Calculated properties

A 2D sheet of AlB3N2P2 in Cm (1 layer) was studied in SevenNet-0+D3(BJ) (machine-learned potential), where its ΔEf equals -0.3 eV/atom.
Sc3In2Al3N8 in P3m1 was studied in r²SCAN, where its ΔEf equals -1.2 eV/atom.
Within GGA-PBEsol, Ge5Si in P2_1 is found to have a ΔEf of 0.1 eV/atom.
Within r2SCAN+SOC, In4P2AsSb in P3m1 (remark: doubtful: it includes the strain energy of another functional's geometry) is found to have a ΔEf of -0.3 eV/atom.
ordered BaAs1.5P1.5 in Cm was studied in GGA-PBEsol, where its ΔEf equals -0.6 eV/atom.
Within GGA-PBEsol, CaCuZnAl in R3m is found to have a ΔEf of -0.2 eV/atom.
Within HSE, In4AlP2Sb3 in Imm2 is found to have a ΔEf of -0.2 eV/atom.
Ca2HFBrCl in I2_12_12_1 was studied in optB88-vdW, where its ΔEf equals -2.6 eV/atom.